Calculated properties

Compound & System & Method & Remark & Result \\
\hline
a-Si$_3$N$_4$ with 4.3 NH$_2$/nm² and 4.3 NH/nm² & HfI4 adsorbed on a full inhibitor layer of acetylacetone (enol) (bound by Hacac + NH2* → C5H7O2* + NH3; 3.4 per nm²), 1.16 nm² supercell & transition-state theory on r²SCAN+rVV10 & not checked against measurements; one patch of a glass that a learned potential made; the slab has a lower form; with estimated vibrations & activation energy for molecular desorption from the Arrhenius equation at 250 °C 1.47 eV; log10 of the prefactor of molecular desorption in s⁻¹ at 250 °C 19.8; common logarithm of k$_{des}$ in s⁻¹ for the molecularly adsorbed species leaving intact at 150 °C 2.2; common logarithm of k$_{des}$ in s⁻¹ for the molecularly adsorbed species leaving intact at 250 °C 5.6; common logarithm of k$_{des}$ in s⁻¹ for the molecularly adsorbed species leaving intact at 350 °C 7.9 \\
clean (100) surface of TiN & MoO2Br2 adsorbed, 1.16 nm² supercell & transition-state theory on rev-vdW-DF2//r²SCAN+rVV10 & not checked against measurements & activation energy for molecular desorption from the Arrhenius equation at 250 °C 4.05 eV; common logarithm of k$_{des}$ in s⁻¹ for the molecularly adsorbed species leaving intact at 150 °C -29.5; common logarithm of k$_{des}$ in s⁻¹ for the molecularly adsorbed species leaving intact at 250 °C -20.3; common logarithm of k$_{des}$ in s⁻¹ for the molecularly adsorbed species leaving intact at 350 °C -14.0; common logarithm of k$_{des}$ in s⁻¹ for the molecularly adsorbed species leaving intact at 450 °C -9.5 \\
methylated amorphous SiO2 (a model of SiOCH), with 2.8 Si-CH3 and 1.4 OH per nm² & (ethylcyclopentadienyl)(pyrrolyl)ruthenium adsorbed on a full inhibitor layer of bis(dimethylamino)dimethylsilane (bound by SiMe2(NMe2)2 + H* → SiC4H12N* + C2H7N; 0.7 per nm²), 1.45 nm² cell & transition-state theory on HSE06-D3(BJ)//r²SCAN+rVV10 & not checked against measurements; one patch of a glass that a learned potential made; the slab may have a lower form; with estimated vibrations & activation energy for molecular desorption from the Arrhenius equation at 250 °C 0.68 eV; common logarithm of k$_{des}$ in s⁻¹ for the molecularly adsorbed species leaving intact at 150 °C 9.8; common logarithm of k$_{des}$ in s⁻¹ for the molecularly adsorbed species leaving intact at 250 °C 11.4; common logarithm of k$_{des}$ in s⁻¹ for the molecularly adsorbed species leaving intact at 350 °C 12.4 \\
a-Al$_2$O$_3$ slab with 7.2 surface OH per nm² & bis(ethylcyclopentadienyl)ruthenium adsorbed on a full inhibitor layer of acetylacetone (enol) (bound by Hacac + OH* → C5H7O2* + H2O; 3.6 per nm²), 1.11 nm² supercell & transition-state theory on r²SCAN+rVV10 & not checked against measurements; crowded by its periodic images; one patch of a glass that a learned potential made; the slab has a lower form; with estimated vibrations & activation energy for molecular desorption from the Arrhenius equation at 250 °C 0.60 eV; log10 of the prefactor of molecular desorption in s⁻¹ at 250 °C 18.2; common logarithm of k$_{des}$ in s⁻¹ for the molecularly adsorbed species leaving intact at 150 °C 11.1; common logarithm of k$_{des}$ in s⁻¹ for the molecularly adsorbed species leaving intact at 250 °C 12.5 \\
W(110) (clean surface) & HfCl4 adsorbed on a full inhibitor layer of diethyl disulfide (bound by Et2S2 → 2 C2H5S*; 2.7 per nm²), less one molecule per cell,, 1.48 nm² supercell & transition-state theory on r²SCAN+rVV10 & not checked against measurements; it binds more strongly between the inhibitors; with estimated vibrations & activation energy for molecular desorption from the Arrhenius equation at 250 °C 0.50 eV; log10 of the prefactor of molecular desorption in s⁻¹ at 250 °C 16.5; common logarithm of k$_{des}$ in s⁻¹ for the molecularly adsorbed species leaving intact at 150 °C 10.5; common logarithm of k$_{des}$ in s⁻¹ for the molecularly adsorbed species leaving intact at 250 °C 11.6; common logarithm of k$_{des}$ in s⁻¹ for the molecularly adsorbed species leaving intact at 350 °C 12.4 \\
a-Ta$_2$O$_5$ slab with 4.7 surface OH per nm² & bis(ethylcyclopentadienyl)ruthenium adsorbed on a full inhibitor layer of acetylacetone (enol) (bound by Hacac + OH* → C5H7O2* + H2O; 3.1 per nm²), less one molecule per cell,, 1.27 nm² supercell & transition-state theory on optB88-vdW//r²SCAN+rVV10 & not checked against measurements; one patch of a glass that a learned potential made; the slab has a lower form; with estimated vibrations & activation energy for molecular desorption from the Arrhenius equation at 250 °C 1.26 eV; common logarithm of k$_{des}$ in s⁻¹ for the molecularly adsorbed species leaving intact at 150 °C 3.2; common logarithm of k$_{des}$ in s⁻¹ for the molecularly adsorbed species leaving intact at 250 °C 6.1; common logarithm of k$_{des}$ in s⁻¹ for the molecularly adsorbed species leaving intact at 350 °C 8.0 \\
bare Ru(0001) & bis(ethylcyclopentadienyl)ruthenium adsorbed on a full inhibitor layer of acetylacetone (enol) (bound by Hacac → C5H7O2* + ½ H2; 2.5 per nm²), 1.57 nm² cell & transition-state theory on rev-vdW-DF2//r²SCAN+rVV10 & not checked against measurements; with estimated vibrations & activation energy for molecular desorption from the Arrhenius equation at 250 °C 0.73 eV; common logarithm of k$_{des}$ in s⁻¹ for the molecularly adsorbed species leaving intact at 150 °C 9.5; common logarithm of k$_{des}$ in s⁻¹ for the molecularly adsorbed species leaving intact at 250 °C 11.2; common logarithm of k$_{des}$ in s⁻¹ for the molecularly adsorbed species leaving intact at 350 °C 12.3 \\
a-HfO$_2$ slab with 6.7 surface OH per nm² & (benzene)(1,3-cyclohexadiene)ruthenium adsorbed, 1.19 nm² supercell & transition-state theory on optB88-vdW//r²SCAN+rVV10 & not checked against measurements; one patch of a glass that a learned potential made & activation energy for molecular desorption from the Arrhenius equation at 250 °C 1.23 eV; common logarithm of k$_{des}$ in s⁻¹ for the molecularly adsorbed species leaving intact at 150 °C 3.0; common logarithm of k$_{des}$ in s⁻¹ for the molecularly adsorbed species leaving intact at 250 °C 5.9; common logarithm of k$_{des}$ in s⁻¹ for the molecularly adsorbed species leaving intact at 350 °C 7.7; common logarithm of k$_{des}$ in s⁻¹ for the molecularly adsorbed species leaving intact at 450 °C 9.1 \\